First-principles data

Li2Ba2ThS5 (space group C2/m, monoclinic)
functional: OFR2
electron effective mass: 0.61 m0

ordered Zn0.5Cd0.5Ac2O4 (space group Cmmm, orthorhombic)
functional: r2SCAN meta-GGA
electron effective mass: 0.51 m0